1. Mo$_{2}$SSe$_{2}$Te, P at the Se position (site 2 of 2) in a sheet, 1 in every 12 substituted: DFT-LDA (remark: doubtful) conduction band minimum below the vacuum level 4.77 eV
2. Li4CuNCl2 (space group Immm), (010) surface, 14.7 Å film: r2SCAN meta-GGA conduction band minimum below the vacuum level 1.50 eV